Au (I4/mmm) / HSE / electronic DOS in a window of about ±0.4 eV centered on the Fermi energy: 0.237 states/eV per atom
Pd3Pt3Ta4 (Cmmm) / rev-vdW-DF2 / electronic DOS in a window of about ±0.4 eV centered on the Fermi energy: 0.678 states/eV per atom
Nb2Ti6VZn3 (Cmmm), (001) in-plane biaxial strain of +2.4%, no out-of-plane cell relaxation / HSE / electronic DOS in a window of about ±0.4 eV centered on the Fermi energy: 0.996 states/eV per atom / energy difference ΔE with respect to the unstrained lattice: 15.80 meV per atom / avg. in-plane stress (+ = tension): 6.137 GPa
CNZr2 (P3m1), same cell size and shape as Ti2CN / optB88-vdW / electronic DOS in a window of about ±0.4 eV centered on the Fermi energy: 0.208 states/eV per atom
SSe3Ta4Zr4 (I4mm) / r²SCAN / electronic DOS in a window of about ±0.4 eV centered on the Fermi energy: 0.482 states/eV per atom
HfS2Se2Te2Zr2 (Cm) / r²SCAN+D3(BJ) / electronic DOS in a window of about ±0.4 eV centered on the Fermi energy: 0.159 states/eV per atom / maximum phonon frequency at Γ (simulation cell): 314.9 1/cm / ΔE_mix vs. C2/m Hf3S2Se2Te2 and C2/m Zr3S2Se2Te2: -3.596 meV per atom
HfPt10Ta (C2/m) / HSEsol / electronic DOS in a window of about ±0.4 eV centered on the Fermi energy: 0.551 states/eV per atom
LaHgHfP3 (P21/m), on the lattice of LaHgHfAs3 / r²SCAN+D3(BJ) / electronic DOS in a window of about ±0.4 eV centered on the Fermi energy: 0.166 states/eV per atom
As2Ga5In3N6 (P3m1) / WC / electronic DOS in a window of about ±0.4 eV centered on the Fermi energy: 0.107 states/eV per atom
Ba3In4N4Sr (I4mm) / AM05 / electronic DOS in a window of about ±0.4 eV centered on the Fermi energy: 0.223 states/eV per atom
Co2CuPt3 (P4/mmm) / HSE / electronic DOS in a window of about ±0.4 eV centered on the Fermi energy: 0.325 states/eV per atom / spin polarization near the Fermi level: -22.89 % / largest local spin magnetic moment μ_spin: 2.485 μB
C8Ge3Mo2Ti3 (P3m1), same cell size and shape as Ti3Mo2Si3C8 / SCAN / electronic DOS in a window of about ±0.4 eV centered on the Fermi energy: 0.284 states/eV per atom
AsIn7Sb6 (R3m) / GGA-PBEsol / electronic DOS in a window of about ±0.4 eV centered on the Fermi energy: 0.072 states/eV per atom / GH: 20.98 GPa / Hill-averaged Young's modulus: 54.34 GPa / single-crystal elastic constant C11: 76.05 GPa / single-crystal elastic constant C12: 30.46 GPa / single-crystal elastic constant C13: 25.82 GPa
Sc2MnFeAu8 (I4/mmm) / v2-sregTM / electronic DOS in a window of about ±0.4 eV centered on the Fermi energy: 0.491 states/eV per atom / spin polarization near the Fermi level: -24.49 % / largest local spin magnetic moment μ_spin: 4.021 μB
Cu3RhAl4 (Im-3m) / HSE / electronic DOS in a window of about ±0.4 eV centered on the Fermi energy: 0.183 states/eV per atom / maximum phonon frequency at Γ (simulation cell): 327.9 1/cm
Hf2Nb2Si4TaTi (P2/m) / SCAN+rVV10 / electronic DOS in a window of about ±0.4 eV centered on the Fermi energy: 0.368 states/eV per atom / ΔE_mix vs. P4/m TaTiNb4Si4 and P4/m TaTiHf4Si4: -7.230 meV per atom